DFT results

Compound  Space group  experiment  Theory  Remark  Result
Ba3CaPb2O8  Pm  -  r2SCAN  -  magnetic moment per atom 0.00 μ_B/atom
murdochite-type MnNi₆O₈  -  -  PBEsol  the magnetic order is undecided  largest atom-resolved magnetic moment 2.38 Bohr magnetons; magnetisation μ0M 0.25 T; energy advantage of parallel spin alignment over the best alternative arrangement -229 meV per magnetic atom
rhombohedral In₂ScSe₄  R3̄m  -  r2SCAN  -  energy barrier for interlayer sliding 1.11 meV/Å²; energy barrier for interlayer sliding at the more resistant gap if two exist 1.11 meV/Å²
tetragonal Ra₃GeO₅  I4/mcm  -  HSE06  -  theoretical energy gap 3.79 eV
brownmillerite Co₂Ca₂O₅  Pbcm  -  r²SCAN+U  -  formation energy -2.12 eV/atom
Sb2AsS2  C2/m  -  r²SCAN+rVV10  -  energy to create one sulfur vacancy on a crystal facet 1.20 eV
stishovite (SiO2)  P42/mnm  shear modulus = 220 GPa (stishovite, 298 K, Voigt-Reuss-Hill average), Young's modulus = 536.2 GPa (stishovite)  r2SCAN  -  modulus of elasticity in shear 226 GPa; Young's modulus E 546 GPa
orthorhombic Ni₅SnO₁₀B₂ (010)  Pnma  -  r²SCAN+U  -  surface energy 1.39 J/m²